Computed values

At the r2SCAN level, the defect complex of As_Si with off-centre N_Ni in NiSi [Pnma, #62] (MnP type structure, 96-site supercell, 2.82 Å apart, on lattice sites 2.36 Å apart, sharing no host neighbours, N beside 3 Si and 1 Ni) shows a minimum N-Si distance of 1.79 Å and a displacement of N from the ideal lattice site of 1.05 Å.